{"compound": "amorphous InGaZnO4 cooled from the melt at 3 K/ps", "system": "Ga atom (bonded to 4 O; 3.60 Å from the defect) at an O vacancy (charge 0; the missing O was bonded to 2 In, 1 Ga and 1 Zn; nearest metals Zn at 1.5 Å, In at 1.9 Å, Ga at 2.1 Å, In at 3.0 Å and Ga at 3.6 Å)", "method": "r2SCAN", "remark": "such values missed their lab check; a learned potential made the glass; includes a lasting rearrangement of the glass", "C_Q (e²qQ/h) of ⁷¹Ga [MHz]": 19.5, "electric field gradient asymmetry parameter": 0.45}
{"compound": "amorphous In-Ga-Zn-O (In:Ga:Zn = 2:1:1)", "system": "Ga atom (bonded to 4 O at 1.83 to 1.90 Å) (the lower in coupling of 2 such), defect-free, quenched sample 7", "method": "LAK on r2SCAN geometries", "remark": "such values missed their lab check; a learned potential made the glass", "C_Q (e²qQ/h) of ⁷¹Ga [MHz]": 18.6}
{"compound": "amorphous In-Ga-Zn-O (In:Ga:Zn = 1:3:2)", "system": "Ga atom (bonded to 5 O; 3.46 Å from the defect) at an O vacancy holding one H (charge -1; as H on metal; the missing O was bonded to 2 In, 1 Ga and 1 Zn; nearest metals In at 2.0 Å, In at 2.2 Å, Ga at 2.2 Å, Zn at 2.3 Å and Ga at 3.5 Å)", "method": "LAK on r2SCAN geometries", "remark": "such values missed their lab check; a learned potential made the glass; metals trap two of the electrons, and in HSE06 such forms are almost never as stable as charge +1", "C_Q (e²qQ/h) of ⁷¹Ga [MHz]": -14.3}
{"compound": "amorphous In-Ga-Zn oxide (In:Ga:Zn = 1:3:6)", "system": "Ga atom (bonded to 4 O; 3.14 Å from the defect) at interstitial H (charge -1; as a hydroxyl; nearest metals Ga at 2.4 Å, Zn at 2.6 Å, In at 2.7 Å, In at 2.7 Å and Zn at 3.0 Å)", "method": "HSE06 on r2SCAN geometries", "remark": "such values missed their lab check; a learned potential made the glass; metals trap two of the electrons, and in HSE06 such forms are almost never as stable as charge +1", "C_Q (e²qQ/h) of ⁷¹Ga [MHz]": 22.0}
{"compound": "amorphous Ga2O3", "system": "Ga atom (bonded to 4 O and 1 H; to 4 O without the defect; 1.85 Å from the defect) at interstitial H (charge -1; as H on metal; nearest metals Ga at 1.6 Å, Ga at 1.9 Å, Ga at 2.8 Å, Ga at 2.9 Å and Ga at 2.9 Å)", "method": "HSE06 on r2SCAN geometries", "remark": "such values missed their lab check; a learned potential made the glass; usually not the lowest form at this charge; the sign means little, as η is near 1", "C_Q (e²qQ/h) of ⁷¹Ga [MHz]": 10.5}
{"compound": "indium gallium oxide (amorphous, 1 In per 1 Ga)", "system": "Ga atom (bonded to 5 O; 2.94 Å from the defect) at an O vacancy holding one H (charge -1; as H on metal; the missing O was bonded to 1 In and 2 Ga; nearest metals Ga at 1.9 Å, Ga at 2.0 Å, In at 2.2 Å, In at 3.1 Å and Ga at 3.2 Å)", "method": "LAK on r2SCAN geometries", "remark": "such values missed their lab check; a learned potential made the glass; it may ionize in a larger cell; metals trap two of the electrons, and in HSE06 such forms are almost never as stable as charge +1", "C_Q (e²qQ/h) of ⁷¹Ga [MHz]": -11.5}
{"compound": "amorphous In-Ga-Zn-O (In:Ga:Zn = 3:1:2)", "system": "Ga atom (bonded to 4 O at 1.86 to 1.90 Å), defect-free, quenched sample 5", "method": "r2SCAN with semicore states", "remark": "such values missed their lab check; a learned potential made the glass", "C_Q (e²qQ/h) of ⁷¹Ga [MHz]": 23.2}
{"compound": "amorphous In-Ga-Zn-O (In:Ga:Zn = 1:1:2)", "system": "Ga atom (bonded to 4 O; 3.25 Å from the defect) at an O vacancy (charge 0; the missing O was bonded to 1 Ga and 2 Zn; nearest metals Ga at 1.5 Å, Zn at 1.6 Å, Zn at 1.7 Å, Zn at 3.2 Å and Ga at 3.3 Å)", "method": "HSE06 on r2SCAN geometries", "remark": "such values missed their lab check; a learned potential made the glass", "C_Q (e²qQ/h) of ⁷¹Ga [MHz]": 13.8}
{"compound": "amorphous In-Ga-Zn-O (In:Ga:Zn = 1:1:4)", "system": "Ga atom (bonded to 4 O; 3.54 Å from the defect) at an O vacancy holding one H (charge -1; as H on metal; the missing O was bonded to 1 In and 3 Zn; nearest metals Zn at 1.6 Å, Zn at 1.8 Å, In at 2.0 Å, Zn at 2.1 Å and Zn at 3.5 Å)", "method": "r2SCAN", "remark": "such values missed their lab check; a learned potential made the glass; it may ionize in a larger cell; metals trap two of the electrons, and in HSE06 such forms are almost never as stable as charge +1", "C_Q (e²qQ/h) of ⁷¹Ga [MHz]": 10.5, "electric field gradient asymmetry parameter": 0.69}
{"compound": "gallium zinc oxide (amorphous, 2 Ga per 1 Zn)", "system": "Ga atom (bonded to 4 O; 3.49 Å from the defect) at interstitial H (charge -1; as H on metal; nearest metals Zn at 1.7 Å, Zn at 1.8 Å, Zn at 1.9 Å, Ga at 3.1 Å and Ga at 3.5 Å)", "method": "HSE06 on r2SCAN geometries", "remark": "such values missed their lab check; a learned potential made the glass; usually not the lowest form at this charge; includes a lasting rearrangement of the glass", "C_Q (e²qQ/h) of ⁷¹Ga [MHz]": 12.8}
{"compound": "amorphous In-Ga-Zn-O (In:Ga:Zn = 2:1:2)", "system": "Ga atom (bonded to 4 O; 3.49 Å from the defect) at an O vacancy (charge 0; the missing O was bonded to 3 In and 1 Ga; nearest metals Ga at 1.8 Å, In at 2.0 Å, In at 2.4 Å, In at 2.5 Å and Ga at 3.5 Å)", "method": "r2SCAN", "remark": "such values missed their lab check; a learned potential made the glass", "C_Q (e²qQ/h) of ⁷¹Ga [MHz]": -21.9, "electric field gradient asymmetry parameter": 0.53}
{"compound": "gallium zinc oxide (amorphous, 5 Ga per 1 Zn)", "system": "Ga atom (with a share of the trapped electrons; neighbours O at 1.85 and 1.92 Å; H at 1.63 Å; nearest metal Ga at 2.48 Å; 1.35 Å from the defect) at an O vacancy holding one H (charge -1; as H on metal; the missing O was bonded to 3 Ga; nearest metals Ga at 1.3 Å, Ga at 2.0 Å, Ga at 2.4 Å, Ga at 3.0 Å and Ga at 3.5 Å)", "method": "r2SCAN", "remark": "such values missed their lab check; a learned potential made the glass; metals trap two of the electrons, and in HSE06 such forms are almost never as stable as charge +1; the sign means little, as η is near 1", "C_Q (e²qQ/h) of ⁷¹Ga [MHz]": 16.8, "electric field gradient asymmetry parameter": 0.84}
{"compound": "indium gallium oxide (amorphous, 1 In per 5 Ga)", "system": "Ga atom (bonded to 5 O; to 4 O without the defect; 3.57 Å from the defect) at interstitial H (charge -1; as a hydroxyl; nearest metals Ga at 2.4 Å, Ga at 2.7 Å, In at 2.7 Å, Ga at 2.9 Å and Ga at 3.6 Å)", "method": "HSE06 on r2SCAN geometries", "remark": "such values missed their lab check; a learned potential made the glass; metals trap two of the electrons, and in HSE06 such forms are almost never as stable as charge +1; includes a lasting rearrangement of the glass", "C_Q (e²qQ/h) of ⁷¹Ga [MHz]": 11.4}